Simulation summary

Compound  Space group  Theory  Compression modulus [GPa]
monoclinic Ru2CoNiSi8  P2/m  PET-OMat-S (machine-learned potential)  157